First-principles data

- hexagonal Mg$_{8}$ZnN$_{6}$ (space group P6$_{3}$/mcm): DFT (r2SCAN) energy separation ΔE to the next valence band 0.00 eV